When monoclinic Ir2AsO6 [C2/m, #12] is calculated with PBEsol, the average volume per atom is 10.7 Å3/atom.
When hexagonal NaCl [P6_3/mmc, #194] is calculated with HSE06, the calculated band gap is 6.13 eV. Measurements on NaCl (rock salt (B1), Fm-3m) find a band gap of 8.44 eV.
When tetragonal BeCdSn2P4 [I-4, #82] is calculated with r²SCAN with spin-orbit coupling, the VBM spin splitting (r2SCAN) is 0.000 meV, the linear spin-splitting coefficient at the valence band maximum (r2SCAN) is 0.00 eV Å, the Rashba-like share of the spin pattern at the top of the valence band (r2SCAN meta-GGA) is 0.00 %, the spin splitting at the bottom of the conduction band with the r2SCAN meta-GGA is 0.000 meV and the linear spin-splitting coefficient at the conduction band minimum (r2SCAN) is 0.06 eV Å.
When tetragonal Ta5W4 [I4/mmm, #139] is calculated with r²SCAN, the mean surface energy of the equilibrium morphology is 3.06 J/m2, the flatness of the equilibrium crystal habit is 1.07, the crystal elongation from the Wulff construction is 1, the Wulff crystal sphericity is 0.94 and the E_f of a 5 nm nanoparticle is 0.321 eV per atom.
When orthorhombic Ti3SiN [Cmcm, #63] is calculated with HSE06, the calculated band gap is 0.00 eV.
We ran r²SCAN+rVV10 on the orthorhombic BeAl2O4 (211) surface [Pnma, #62] (remark: may be polar) and found that its surface energy γ is 2.52 J/m2.
When the cubic Li2PdAl (331) surface [F-43m, #216] is calculated with PBEsol, the surface energy γ is 1.05 J/m2.
We ran r²SCAN+rVV10 on cubic YTi3N4 [Pm-3m, #221] and found that its compression modulus is 250 GPa.
When the orthorhombic ScMgCo4B4 (130) surface [Cmmm, #65] (spin-unpolarized) is calculated with r²SCAN, the surface energy γ is 2.25 J/m2.
We ran r²SCAN+rVV10 on the orthorhombic Y3SiS2 (010) surface [Immm, #71] and found that its WF is 2.91 eV.
We ran r²SCANh on AgCd2AlO4 [I-42m] and found that its average volume per atom is 14.2 Å3/atom.
When the (111) surface of Sr2W2N5 [C2/m] is calculated with r²SCAN, the surface energy γ is 0.83 J/m2.
When the orthorhombic NbNi2Ir (001) surface [Cmcm, #63] (sites: 2) is calculated with RPA, on RPBE's structures, the ΔE_ads of CO at the RPA level is -1.61 eV.
We ran r²SCAN on tetragonal NbNi2Al5 [I4/mmm, #139] and found that its average volume per atom is 13.8 Å3/atom.
When orthorhombic MoIr2 [Pnma, #62] is calculated with r²SCAN, the E_f is -0.36 eV per atom.
We ran r²SCAN+rVV10 on rhombohedral Gd(SH)S [R-3m, #166] and found that its average volume per atom is 20.8 Å3/atom.